Simulation summary

Compound; Space group; Functional; Remark; Result
Cd2 K2 S4 Sr1; C2/m; r2SCAN+rVV10; -; "hole effective mass along the c axis 0.46 m0; hole effective mass along the b axis 3.5 m0; hole effective mass perpendicular to the bc plane 37 m0"
Fe1 Ga2 O12 P3; C2; r2SCAN+U; -; m_h* (5° from a) 32 m0
C16H16O2; P21/c; r2SCAN+rVV10; -; "m_h* (16° from a) 5.8 m0; hole effective mass along the b axis 8.0 m0; m* of holes at 16° from the normal to (001) 29 m0"
K3 Pa1 S6 Sr2; C2/m; r2SCAN+rVV10; -; "m_h* (3° from a) 1.8 m0; hole effective mass along the b axis 2.4 m0; m* of holes at 3° from the normal to (001) 13 m0"
Cl1 F1 K1; I4/mmm; r2SCAN; -; effective mass of holes in the a–b plane 2.0 m0
As3 In1 O9; Cc; r2SCAN; -; "m_h* (18° from a) 2.2 m0; hole effective mass along the b axis 7.0 m0; m* of holes at 18° from the normal to (001) 8.4 m0"
Cr1 Nd1 O1 S2; C2/m; r2SCAN; -; "hole effective mass along the b axis 0.24 m0; effective hole mass along a direction tilted 3° from the normal to the b–c plane 0.34 m0; effective hole mass along a direction tilted 3° from the c axis 4.9 m0"
Fr2Rb2OAt2; I4/mmm; r2SCAN+rVV10; -; effective mass of holes in the a–b plane 1.3 m0
Ag1 Li2 Np1 O6; C2/m; r2SCAN; Its Ag is formally divalent, but has no moment here. Opposed spins weren't tried, and may lie lower and have a far wider gap, so this state and its values may be false; "hole effective mass along the b axis 1.5 m0; hole mass m_h at 15 degrees from [10−1] 1.6 m0; hole mass m_h at 25 degrees from [101] 2.5 m0"
Ag1 Cs2 H6 Rh1; P-3m1; r2SCAN; -; "effective mass of holes in the a–b plane 5.3 m0; hole effective mass along the c axis 1.1 m0"
Li1 Na1 Rb2 Te2; Ibam; r2SCAN+rVV10; -; "m_h* along a 1.0 m0; hole effective mass along the c axis 1.1 m0; hole effective mass along the b axis 22 m0"
Ba1 Co1 H6 Li1; P312; r2SCAN; -; "effective mass of holes in the a–b plane 42 m0; hole effective mass along the c axis 5.8 m0"
Gd(SeO4)Cl; C2/m; r2SCAN; -; hole effective mass along the c axis 0.54 m0
strontium cobaltate; C2221; r2SCAN+U; -; "m_h* along a 8.4 m0; hole effective mass along the b axis 9.7 m0"
Al4GeO8; C2/m; r2SCAN; -; "m* of holes at 9° from the normal to (001) 3.4 m0; hole effective mass along the b axis 4.7 m0; m_h* (9° from a) 16 m0"
Cl1 K3 O1; Pnma; r2SCAN+rVV10; -; "hole effective mass along the b axis 1.6 m0; m_h* along a 3.5 m0; hole effective mass along the c axis 3.8 m0"